First-principles data

compound & space group & system & theory & remark & lowest optical phonon frequency at Γ (imaginary shown as negative) [1/cm] \\
\hline
HgSnSe & P3m1 & - & DFT (PBEsol) & - & 70.94 \\
Mo₄AlGeC₂ & P6̄m2 & - & PET-OMat-S (machine-learned potential) & - & 72.17 \\
Mn₂O₃ & R3̄ & biaxially strained by -2% in the (0001) plane & DFT (PBEsol) & - & -54.63 \\
B₂Al₄N₃As₃ & Cm & - & PET-OMAD-S (machine-learned potential) & - & -261.3 \\
Ru₃Pd₃Al₅Ge & Cmm2 & - & PET-OMAD-S (machine-learned potential) & - & 78.61 \\
CaAgSn₂ & P4/nmm & - & PET-MAD-S 1.6 (machine-learned potential) & - & 29.82 \\
Ta₃TiCr₂Pt₂ & I4mm & - & MACE-MPA-0 (machine-learned potential) & - & -40.05 \\
C₁₁H₁₅CuCl₂N₂O₂ & P1 & P = 1 GPa & rVV10 & doubtful: the cell isn't fully relaxed & 41.57 \\
Zn3CdSi4As6Sb2 & P1 & - & SevenNet-0 (machine-learned potential) & - & 35.03 \\
PbZn₃SeTe₃ & Amm2 & - & DFT (PBEsol) & - & -84.26 \\
SrSnS₂ & Amm2 & - & rVV10 & - & -76.72 \\
SrPdFeAl₅ & Imm2 & - & DFT (PBEsol) & - & 91.13 \\
Ta₂MoCoIr₂Si₃ & Amm2 & - & MACE-MPA-0 (machine-learned potential) & - & 82.97 \\
Rb3NbTe4 & I-43m & - & BEEF-vdW & - & 35.45 \\
ZrNbSi₂Bi₂ & P4mm & - & PET-OMAD-S (machine-learned potential) & - & 82.71 \\
Ti₅TeS₃ & Cm & - & PET-MAD-S 1.6 (machine-learned potential) & - & 115.1 \\